iridium palladium silicide IrPdSi$_{2}$ (Pmc2$_{1}$) by optB86b-vdW → N(E) within ~0.2 eV of E$_{F}$ 0.214 states/eV per atom
intermetallic Ta$_{4}$Nb$_{3}$ (I4/mmm) by r2SCAN+SOC → N(E) within ~0.2 eV of E$_{F}$ 1.400 states/eV per atom
intermetallic CaPdAg$_{4}$ (F-43m), (111) biaxial strain, ε = -1% by DFT-LDA → N(E) within ~0.2 eV of E$_{F}$ 0.269 states/eV per atom
ZnAgSb (P4/nmm) by DFT (PBEsol) → N(E) within ~0.2 eV of E$_{F}$ 0.333 states/eV per atom, Voigt–Reuss–Hill shear modulus 8.97 GPa, Young's modulus (Voigt–Reuss–Hill average) 25.89 GPa, elastic stiffness c11 101.8 GPa, elastic stiffness c12 41.87 GPa, elastic stiffness c13 76.46 GPa